First-principles data

| compound | symmetry | functional | result |
|---|---|---|---|
| ZrTeS | C2/m | r²SCAN+rVV10 | monolayer electron affinity 5.06 eV; layer height h from lowest to highest nucleus 3.66 Å; center-to-center distance between adjacent layers in the bulk 6.47 Å; shortest distance between atoms in adjacent layers 3.83 Å |
| ZnMoO4 | C2/c | r²SCAN+rVV10 | monolayer electron affinity 4.62 eV; layer height h from lowest to highest nucleus 4.44 Å; center-to-center distance between adjacent layers in the bulk 6.16 Å; shortest distance between atoms in adjacent layers 2.75 Å |
| TiCl3 | C2/m | r²SCAN+U+rVV10 | monolayer electron affinity 4.85 eV; layer height h from lowest to highest nucleus 2.83 Å; center-to-center distance between adjacent layers in the bulk 5.87 Å; shortest distance between atoms in adjacent layers 3.58 Å |
| Na2ReBr6 | R-3 | r²SCAN+rVV10 | monolayer electron affinity 4.82 eV; layer height h from lowest to highest nucleus 2.99 Å; monolayer strain on release from the crystal 0.0 %; center-to-center distance between adjacent layers in the bulk 5.97 Å; shortest distance between atoms in adjacent layers 3.82 Å |
| MgPuCl6 | C2/m | r²SCAN+rVV10 | monolayer electron affinity 6.65 eV; monolayer total magnetic moment 4 μB per formula unit; layer height h from lowest to highest nucleus 3.43 Å; center-to-center distance between adjacent layers in the bulk 5.41 Å; shortest distance between atoms in adjacent layers 3.69 Å |
| GdSbBr6 | C2 | r²SCAN+rVV10 | monolayer electron affinity 4.14 eV; monolayer total magnetic moment 7 μB per formula unit; layer height h from lowest to highest nucleus 3.21 Å; center-to-center distance between adjacent layers in the bulk 6.33 Å; shortest distance between atoms in adjacent layers 3.90 Å |
| ScVTe2O8 | P2_1/c | r²SCAN+rVV10 | monolayer electron affinity 4.02 eV; layer height h from lowest to highest nucleus 6.41 Å; center-to-center distance between adjacent layers in the bulk 7.22 Å; shortest distance between atoms in adjacent layers 2.66 Å |
| PdSnS4 | C2/m | r²SCAN+rVV10 | monolayer electron affinity 5.56 eV; layer height h from lowest to highest nucleus 2.82 Å; center-to-center distance between adjacent layers in the bulk 5.55 Å; shortest distance between atoms in adjacent layers 3.51 Å |
| CaAu2SnS4 | I222 | r²SCAN+rVV10 | monolayer electron affinity 3.83 eV; layer height h from lowest to highest nucleus 2.93 Å; center-to-center distance between adjacent layers in the bulk 4.26 Å; shortest distance between atoms in adjacent layers 3.24 Å |
| C13H11CdNO7 | P-1 | r²SCAN+rVV10 | monolayer electron affinity 2.93 eV; layer height h from lowest to highest nucleus 5.20 Å; center-to-center distance between adjacent layers in the bulk 5.46 Å; shortest distance between atoms in adjacent layers 1.82 Å |
| AgPaCl6 | C2/m | r²SCAN+rVV10 | monolayer electron affinity 5.41 eV; layer height h from lowest to highest nucleus 3.70 Å; center-to-center distance between adjacent layers in the bulk 5.51 Å; shortest distance between atoms in adjacent layers 3.67 Å |
| HfGeSe4 | Cmc2_1 | r²SCAN+rVV10 | monolayer electron affinity 3.96 eV; layer height h from lowest to highest nucleus 6.92 Å; monolayer strain on release from the crystal -0.3 %; center-to-center distance between adjacent layers in the bulk 7.56 Å; shortest distance between atoms in adjacent layers 3.60 Å |
| Sn3As2Te2S4 | R-3m | r²SCAN+rVV10 | monolayer electron affinity 4.08 eV; layer height h from lowest to highest nucleus 16.48 Å; monolayer strain on release from the crystal -0.2 %; center-to-center distance between adjacent layers in the bulk 19.67 Å; shortest distance between atoms in adjacent layers 3.96 Å |
| SnS | Pnma | r²SCAN+rVV10 | monolayer electron affinity 3.08 eV; layer height h from lowest to highest nucleus 2.96 Å; center-to-center distance between adjacent layers in the bulk 5.59 Å; shortest distance between atoms in adjacent layers 3.39 Å |
| Tl2Bi2SnO6 | P-3 | r²SCAN+rVV10 | monolayer electron affinity 1.97 eV; layer height h from lowest to highest nucleus 5.74 Å; monolayer strain on release from the crystal 0.0 %; center-to-center distance between adjacent layers in the bulk 7.13 Å; shortest distance between atoms in adjacent layers 3.65 Å |
| Cu2GeF8 | C2/m | r²SCAN+rVV10 | monolayer electron affinity 6.25 eV; layer height h from lowest to highest nucleus 2.44 Å; center-to-center distance between adjacent layers in the bulk 3.58 Å; shortest distance between atoms in adjacent layers 2.60 Å |
| Bi4As2Se3 | P-3m1 | r²SCAN+rVV10 | monolayer electron affinity 5.03 eV; layer height h from lowest to highest nucleus 14.01 Å; monolayer strain on release from the crystal -0.2 %; center-to-center distance between adjacent layers in the bulk 16.70 Å; shortest distance between atoms in adjacent layers 3.63 Å |
| CaBi2Se4 | R-3m | r²SCAN+rVV10 | monolayer electron affinity 4.65 eV; layer height h from lowest to highest nucleus 10.42 Å; monolayer strain on release from the crystal -0.2 %; center-to-center distance between adjacent layers in the bulk 13.22 Å; shortest distance between atoms in adjacent layers 3.71 Å |
| HfSnS4 | C2/m | r²SCAN+rVV10 | monolayer electron affinity 6.23 eV; layer height h from lowest to highest nucleus 2.91 Å; monolayer strain on release from the crystal 0.0 %; center-to-center distance between adjacent layers in the bulk 5.94 Å; shortest distance between atoms in adjacent layers 3.67 Å |
| ordered W0.5Mo0.5Te2 | Cmm2 | r²SCAN+rVV10 | monolayer electron affinity 3.81 eV; layer height h from lowest to highest nucleus 3.59 Å; center-to-center distance between adjacent layers in the bulk 7.26 Å; shortest distance between atoms in adjacent layers 4.07 Å |
| TaS2 | P6_3/mmc | r²SCAN+rVV10 | monolayer electron affinity 5.91 eV; layer height h from lowest to highest nucleus 3.12 Å; monolayer strain on release from the crystal 0.0 %; center-to-center distance between adjacent layers in the bulk 6.11 Å; shortest distance between atoms in adjacent layers 3.55 Å |
| AuPSe | Pca2_1 | r²SCAN+rVV10 | monolayer electron affinity 4.12 eV; layer height h from lowest to highest nucleus 1.66 Å; center-to-center distance between adjacent layers in the bulk 3.98 Å; shortest distance between atoms in adjacent layers 3.33 Å |
| Bi2Sn2S5 | P-3m1 | r²SCAN+rVV10 | monolayer electron affinity 5.17 eV; layer height h from lowest to highest nucleus 13.34 Å; monolayer strain on release from the crystal -0.2 %; center-to-center distance between adjacent layers in the bulk 16.06 Å; shortest distance between atoms in adjacent layers 3.61 Å |
| PbMo2O5(SeO3)2 | P-1 | r²SCAN+rVV10 | monolayer electron affinity 4.57 eV; layer height h from lowest to highest nucleus 5.93 Å; center-to-center distance between adjacent layers in the bulk 6.47 Å; shortest distance between atoms in adjacent layers 2.80 Å |
| LiCdI3 | C2/m | r²SCAN+rVV10 | monolayer electron affinity 3.26 eV; layer height h from lowest to highest nucleus 10.15 Å; monolayer strain on release from the crystal -0.2 %; center-to-center distance between adjacent layers in the bulk 11.77 Å; shortest distance between atoms in adjacent layers 4.19 Å |
| Sn3VBr8 | R-3m | r²SCAN+U+rVV10 | monolayer electron affinity 3.79 eV; layer height h from lowest to highest nucleus 3.48 Å; center-to-center distance between adjacent layers in the bulk 6.33 Å; shortest distance between atoms in adjacent layers 3.76 Å |
| Ca2CdI6 | C2/m | r²SCAN+rVV10 | monolayer electron affinity 3.60 eV; layer height h from lowest to highest nucleus 3.60 Å; monolayer strain on release from the crystal 0.0 %; center-to-center distance between adjacent layers in the bulk 6.98 Å; shortest distance between atoms in adjacent layers 4.23 Å |
| PbO | Pbcm | r²SCAN+rVV10 | monolayer electron affinity 1.92 eV; layer height h from lowest to highest nucleus 2.72 Å; center-to-center distance between adjacent layers in the bulk 5.93 Å; shortest distance between atoms in adjacent layers 3.82 Å |
| KTl2TaBr8 | P-1 | r²SCAN+rVV10 | monolayer electron affinity 4.92 eV; layer height h from lowest to highest nucleus 3.26 Å; center-to-center distance between adjacent layers in the bulk 5.44 Å; shortest distance between atoms in adjacent layers 3.56 Å |
| TlWOCl4 | C2/m | r²SCAN+U+rVV10 | monolayer electron affinity 5.91 eV; layer height h from lowest to highest nucleus 3.36 Å; center-to-center distance between adjacent layers in the bulk 5.73 Å; shortest distance between atoms in adjacent layers 3.47 Å |
| Bi2MgS4 | R-3m | r²SCAN+rVV10 | monolayer electron affinity 4.59 eV; layer height h from lowest to highest nucleus 9.62 Å; monolayer strain on release from the crystal 0.0 %; center-to-center distance between adjacent layers in the bulk 12.47 Å; shortest distance between atoms in adjacent layers 3.65 Å |
| Sb2OS2 | P4/nmm | r²SCAN+rVV10 | monolayer electron affinity 4.14 eV; layer height h from lowest to highest nucleus 10.34 Å; monolayer strain on release from the crystal -0.2 %; center-to-center distance between adjacent layers in the bulk 13.54 Å; shortest distance between atoms in adjacent layers 3.41 Å |